First-principles data

At the HSE06 on r2SCAN geometries level, Li-doped ZnTe (F-43m, 6.25% of Zn sites substituted, 1.1×10²¹ cm⁻³) (periodic array of neutral dopants, at the undoped r2SCAN+rVV10 lattice, no spin-orbit coupling) (remark: this method missed its lab check) shows a computed bandgap shift upon doping, measured between the host-like band edges of 0.065 eV. At the r2SCAN on HSE06 geometries level, a N-site vacancy complexed with an Y dopant on an Al site in wurtzite AlN (charge 0, spin 1/2, about Cs symmetry, nucleus: Al with 3 N at 1.87 to 1.92 Å, 2.93 Å from the atom with the most spin) shows a quadrupole coupling constant CQ(²⁷Al) of 7.28 MHz and a spin density integrated over the atom's Voronoi cell of 0.251 electrons.